Computed values

- C₂₀H₂₈Ag₂N₄O₁₀S₂ in P1̄: r²SCAN+rVV10 formation energy -0.3 eV per atom
- FeRh₂Ir in Cm: DFT (r2SCAN) formation energy -0.1 eV per atom